DFT results

crystal, case, theory, remark, binding energy (positive if bound) relative to 3 separate atoms of interstitial H 6.8 Å into the 4H-SiC (Fermi level at mid-gap of 4H-SiC) [eV]
Si vacancy with added 3 H near the interface of nitrided SiO2 on 4H-SiC(11-20), site 2.2 Å into 4H-SiC from slab interface 1, DFT-r2SCAN, one site in one model; the defect moves or rebonds away from this site; includes a wider rearrangement of the stack; not checked against measurements, 12.08